* MoAl2 (space group #65): LAK (remark: doubtful: it includes the strain energy of another functional's geometry) E_f -0.23 eV per atom
* V2CSn (space group #166): PBEsol E_f -0.41 eV per atom